According to PBE, orthorhombic Ru₂HfSrGe₂ (Pmn2₁, #31) (+2% uniaxial deformation along [010], cell otherwise fixed) has a computed electronic band gap of 0.00 eV.
At the HSEsol level, rhombohedral GeTiO₃ (R3̄, #148) ((0001)-plane biaxial strain: -1%) shows a computed electronic band gap of 1.99 eV.
According to WC, W4Mo (I4/m) has a computed electronic band gap of 0.00 eV.
At the HSE06@PBE level, ZnGaAlS4 (I-4) shows a computed electronic band gap of 4.05 eV.
At the PBEsol level, Ba2NiMoO6 (Fm-3m) (on the lattice of Sr2NiMoO6) shows a computed electronic band gap of 0.55 eV.
According to PBE, hexagonal ordered Sn₀.₅Si₀.₅C (P6₃mc, #186) has a computed electronic band gap of 1.59 eV.
At the r2SCAN level, a sheet of NbMoS4 (+3% uniaxial strain in its plane, at right angles to a shortest lattice vector, other dimensions held) shows a computed electronic band gap of 0.00 eV.
According to GW (G0W0 from PBE), orthorhombic HfSiO₄ (Cmmm, #65) (+2.4% biaxial strain parallel to (100), zero out-of-plane strain) has a computed electronic band gap of 3.60 eV. Experiment gives unstrained HfSiO4 (amorphous) a band gap of 6.0 eV.
According to LDA, hexagonal Al₂B₂N₃P (P6̄m2, #187) has a computed electronic band gap of 0.70 eV.
According to rSCAN, Ti2V2Si3Ge (Pmm2) has a computed electronic band gap of 0.00 eV.
According to LDA, monoclinic Cu₅Ni₂ (C2/m, #12) has a computed electronic band gap of 0.00 eV.
At the r2SCAN level, monoclinic CrTiHf₂N₄ (P2/m, #10) shows a computed electronic band gap of 0.00 eV.
At the HSE03 level, hexagonal TiO₂ (P6₄22, #181) shows a computed electronic band gap of 4.82 eV. Experiment gives TiO2 (TiO2(B)) a band gap of 3.0 eV (n-type).
At the PBE level, orthorhombic Sn₂Ag₃Au₃ (Amm2, #38) ((001)-plane biaxial strain: -2.4%) shows a computed electronic band gap of 0.00 eV.
At the TPSS level, rhombohedral ordered HgS₀.₅Te₀.₅ (R3m, #160) (uniaxial strain ε = +0.75% along [112̄0]) shows a computed electronic band gap of 0.00 eV.
According to GW (G0W0 from LDA), cubic BaSe (Fm3̄m, #225) (cell parameters taken from BaS) has a computed electronic band gap of 2.74 eV. In the lab, unstrained BaSe (NaCl type, Fm-3m) shows a band gap of 3.42 eV (single crystal, 2 K, indirect, X conduction band to Gamma valence band).